Task: estimate the r2SCAN+rVV10 result for LaYO2Te [I4mm].
Answer: electron effective mass 4.54 m_e

Task: estimate the HSE06 hybrid DFT result for the (10-10) surface plane of Pd5Zn [P-62m, no. 189] (8.2 Å film).
Answer: density of states within about 0.2 eV of the Fermi level 0.928 states/eV per atom

Q: What does rVV10 give for Sn2PtS6 [C2/m] (remark: without LO-TO splitting)?
A: The highest zone-center phonon is 316 cm-1.

Task: estimate the GGA-PBEsol result for the (10-10) surface of Ca2Pd6Sb3 [P-62m] (19.7 Å film).
Answer: surface energy 0.76 J/m2

Task: estimate the MACE-MPA-0 (machine-learned potential) result for an Al dopant on a Zn site (Al_Zn) in Rb2ZnAsH [P2_1/m, no. 11] (1 in 6).
Answer: substitution energy 0.25 eV

Q: What does HISS give for the (10-10) surface plane of HfNiAuAl [P-3m1, no. 164] (11.0 Å film)?
A: The work function is 3.87 eV.

Task: estimate the HSE06 hybrid DFT result for a Gd dopant on an Y site (Gd_Y) in YPd5Te [P4/mmm, no. 123] (1 in 4).
Answer: net spin moment of the cell 7.984 μB and largest spin moment on one atom 7.058 μB

Q: What does MGGAC give for the (110) surface of Y3Au2Zn [P4/mmm] (10.1 Å film)?
A: The density of states within about 0.2 eV of the Fermi level is 0.750 states/eV per atom.